Computed values

We ran DFT-PBEsol on strontium zirconate in Pnma and found that its shear modulus μ is 87 GPa and its E is 220 GPa. In the lab, it shows a Young's modulus of 169.5 GPa (perovskite, ceramic, pressureless sintered, nanoindentation).
When Ti5MnCo6 in Cmmm is calculated with DFT-r2SCAN, the shear modulus μ is 95 GPa and the E is 238 GPa.
When Mn₃Nb₂Si in P6₃/mmc is calculated with DFT-r2SCAN, the shear modulus μ is 113 GPa and the E is 279 GPa.
When AlIn₃N₄ in Cm is calculated with r²SCAN+rVV10, the shear modulus μ is 67 GPa and the E is 176 GPa.
When SnCuPt₆ in Fm3̄m is calculated with DFT-r2SCAN, the shear modulus μ is 67 GPa and the E is 183 GPa.
We ran DFT-r2SCAN on Mn5Rh2 in C2/m and found that its shear modulus μ is 79 GPa and its E is 196 GPa.
When Ag2Au2In in C2/c is calculated with DFT-r2SCAN, the shear modulus μ is 22 GPa and the E is 62 GPa.
When LiGe2As3 in Cc is calculated with r²SCAN+rVV10, the shear modulus μ is 27 GPa and the E is 70 GPa.
When Ti₂Ge₃Si in Pmma is calculated with DFT-PBEsol, the shear modulus μ is 90 GPa and the E is 217 GPa.
When Sc₃C in P3̄m1 is calculated with r²SCAN+rVV10, the shear modulus μ is 47 GPa and the E is 118 GPa.
We ran DFT-r2SCAN on triclinic Cu₄O₉As₂ and found that its shear modulus μ is 38 GPa and its E is 97 GPa.
When barium metasilicate in P2₁/c is calculated with DFT-r2SCAN, the shear modulus μ is 35 GPa and the E is 90 GPa.
When Lu₃Ge₄ in Cmcm is calculated with DFT-r2SCAN, the shear modulus μ is 58 GPa and the E is 141 GPa.
When chalcopyrite SnBeAs₂ is calculated with r²SCAN+rVV10, the shear modulus μ is 47 GPa and the E is 115 GPa.
We ran r²SCAN+U on CaNiSi2O6 in C2/c and found that its shear modulus μ is 70 GPa and its E is 176 GPa.
When Pt₃La₄ in R3̄c is calculated with DFT-r2SCAN, the shear modulus μ is 16 GPa and the E is 44 GPa.
We ran r²SCAN+U on FeMnLiO₄ in Imma and found that its shear modulus μ is 73 GPa and its E is 186 GPa.
When InZr2S4 in Cm is calculated with r²SCAN+rVV10, the shear modulus μ is 22 GPa and the E is 55 GPa.
We ran DFT-PBEsol on Cu₂Ca₂Li in Cmmm and found that its shear modulus μ is 15 GPa and its E is 40 GPa.
When Ni3In2S2 in R-3m is calculated with DFT-r2SCAN, the shear modulus μ is 40 GPa and the E is 105 GPa.
We ran DFT-r2SCAN on FeNiLiO₄ in P1̄ and found that its shear modulus μ is 57 GPa and its E is 150 GPa.
When Ba12CaAu7 in R-3 is calculated with DFT-r2SCAN, the shear modulus μ is 8 GPa and the E is 20 GPa.
We ran DFT-r2SCAN on BeAg₂SiO₄ in I4̄ and found that its shear modulus μ is 45 GPa and its E is 123 GPa.
When V₃GaO₉ in C2/c is calculated with DFT-r2SCAN, the shear modulus μ is 30 GPa and the E is 74 GPa.
When SnGaCuS₄ in I4̄ is calculated with r²SCAN+rVV10, the shear modulus μ is 27 GPa and the E is 68 GPa.
When Hf3Ge in Pm-3m is calculated with DFT-r2SCAN, the shear modulus μ is 57 GPa and the E is 149 GPa.
When alpha-bismuth triborate is calculated with DFT-r2SCAN, the shear modulus μ is 32 GPa and the E is 79 GPa.
We ran DFT-r2SCAN on HfNb2Re in Immm and found that its shear modulus μ is 76 GPa and its E is 201 GPa.
We ran r²SCAN+rVV10 on MgCdTeSe in R3m and found that its shear modulus μ is 15 GPa and its E is 40 GPa.
When Sn₂AuRh in P3̄m1 is calculated with DFT-r2SCAN, the shear modulus μ is 39 GPa and the E is 105 GPa.
When CuSc₂Si₂ in P4/mbm is calculated with DFT-r2SCAN, the shear modulus μ is 75 GPa and the E is 184 GPa.
When GaInBa₂O₅ in Imma is calculated with DFT-r2SCAN, the shear modulus μ is 54 GPa and the E is 139 GPa.